DFT results

| Crystal | Space group | Method | Maximum local moment m$_{max}$ [μ_B] | Saturation magnetic polarisation J$_{s}$ [T] | abs(P(E$_{F}$)) [%] | Energetic preference for ferromagnetism over the lowest-lying alternative ordering [meV per magnetic atom] |
|---|---|---|---|---|---|---|
| YNi6Sn2 | P6mm | DFT-r2SCAN | 0.15 | 0.06 | 1 | 1 |